CsNdS2 (space group P63/mmc) (at 3 GPa) was studied in DFT-PBEsol, where its volumetric strain equals -6.168 %.